DFT results

Calculations on polar orthorhombic (Pca21) HfO2 with Gd on 6.25% of the cation sites and compensating vacancies on 1.56% of the O sites ((111) film at -1% biaxial strain, one quasi-random Hf30Gd2O63 cell) with r2SCAN+rVV10 yield a mean atomic charge of Gd from Bader analysis of 2.19 e, a mean atomic charge of Hf from Bader analysis of 2.72 e and a mean atomic charge of O from Bader analysis of -1.37 e.